Computed values

Q: What does ωB97M-V//ωB97X-D3(BJ) give for the gas-phase dissociation ZrCl3(Me-amd)⁺ → ZrCl3⁺ + Me-amd (Me-amd: N,N'-dimethylacetamidinato) (remark: not checked against measurements)?
A: The ΔE<sub>diss</sub>(0 K) is 4.38 eV.

Q: What does ωB97M-V//ωB97X-D3(BJ) give for anion dissociation (CrO<sub>2</sub>⁻ → CrO + O⁻, gas phase) (remark: not checked against measurements; unsure, as CCSD(T) disagrees; the double hybrid and the other functionals disagree)?
A: The ΔE<sub>diss</sub>(0 K) is 6.08 eV.

Task: estimate the ωB97M-V//ωB97X-D3(BJ) result for the gas-phase dissociation Rh(Me-amd)2⁻ → Rh(Me-amd) + Me-amd⁻ (Me-amd: N,N'-dimethylacetamidinato) (remark: not checked against measurements; a ground state's spin is unsure).
Answer: ΔE<sub>diss</sub>(0 K) 2.76 eV

Q: What does ωB97M-V//ωB97X-D3(BJ) give for the gas-phase dissociation InEt2Cl⁺ → InEtCl + C2H5⁺ (remark: not checked against measurements)?
A: The ΔE<sub>diss</sub>(0 K) is 2.08 eV.

Task: estimate the ωB97M-V//ωB97X-D3(BJ) result for the gas-phase dissociation MoMeF5⁻ → MoF5⁻ + CH3 (remark: not checked against measurements).
Answer: ΔE<sub>diss</sub>(0 K) 1.31 eV

Task: estimate the ωB97M-V//ωB97X-D3(BJ) result for cleavage of free SbO<sub>2</sub>(OH)⁺ into SbO(OH) and O with the charge retained on the O fragment (remark: not checked against measurements).
Answer: ΔE<sub>diss</sub>(0 K) 5.00 eV

Q: What does ωB97M-V//ωB97X-D3(BJ) give for the gas-phase dissociation NEt⁺ (rearranged) → C2H5 + N⁺ (parent molecule: ethylnitrene) (remark: not checked against measurements)?
A: The ΔE<sub>diss</sub>(0 K) is 10.84 eV.

Q: What does ωB97M-V//ωB97X-D3(BJ) give for the breakup of free W(CO)<sub>3</sub>(NH<sub>3</sub>)⁺ into the CO⁺ fragment ion and its neutral partner W(CO)<sub>2</sub>(NH<sub>3</sub>) (remark: not checked against measurements; far from the other functionals)?
A: The ΔE<sub>diss</sub>(0 K) is 9.98 eV.